Calculated properties

zinc molybdenum oxide Zn<sub>3</sub>Mo<sub>2</sub>O<sub>9</sub> (P2<sub>1</sub>/m, No. 11); r²SCANh; net magnetic moment: 0.00 μB per atom
Nb4 Sb2 Si1 (I4/mcm, No. 140); r²SCAN+rVV10; plasma frequency along a: 2.69 eV; plasma frequency along b: 2.69 eV; plasma frequency along c: 3.83 eV; highest plasma frequency of any direction: 3.83 eV
Al1 Cu1 Ge1 Se4 (I-4, No. 82); AMSET without the carriers' screening of phonons (r²SCAN's bands fitted to HSE06's, with spin-orbit coupling); mobility of holes at 600 K by AMSET: 19 cm²/(V s); peak power factor with holes at 600 K by AMSET: 23.6 μW/(cm K²); Seebeck coefficient with 10¹⁹ holes per cm³ at 600 K by AMSET: 477 μV/K; peak figure of merit with holes at 600 K for an assumed lattice: 0.84; mobility of holes at 600 K by AMSET along the second-best axis: 20 cm²/(V s); rate at which polar phonons scatter holes in the pure crystal at 600 K: 87.1 per ps
scandium nickel phosphide Sc<sub>2</sub>Ni<sub>3</sub>P<sub>4</sub> (P-4m2, No. 115); DFT-r2SCAN; bulk modulus: 153 GPa
zirconium manganese silicide ZrMn<sub>6</sub>Si<sub>6</sub> (P6/mmm, No. 191); Meep, on r²SCAN; wire-grid extinction ratio at 248 nm: 39.0 dB; wire-grid transmittance at 248 nm: 42 %
γ2-Mn<sub>5</sub>Al<sub>8</sub> (R3m, No. 160); DFT-r2SCAN; shear modulus: 62 GPa; Young's modulus: 150 GPa
Sc3IrAg2 (Cmmm); DFT-r2SCAN; formation energy: -0.57 eV per atom
magnesium cadmium telluride Mg<sub>2</sub>CdTe<sub>3</sub> (Cc, No. 9); DFT-r2SCAN; lattice thermal conductivity in its best direction at 300 K by the Boltzmann equation in r2SCAN: 5.51 W/(m K)